Calculated properties

At the r2SCAN level, Ta3WRu2 [P4/mmm] shows a mean atomic volume of 16.1 A^3/atom.
According to r2SCAN+U, Ce$_2$PuO$_4$Te [P4/mmm] has a CIE L* of 56, an a* of -2, a CIELAB b* of 2 and a C* of 2.